First-principles data

We ran GGA-PBEsol on BaO2 in Immm and found that its Γ-point frequency of the computational cell's topmost phonon branch is 880.2 cm-1.
We ran r²SCAN on Nb3Mo4 in R3m and found that its volume is 16.5 Å^3/atom.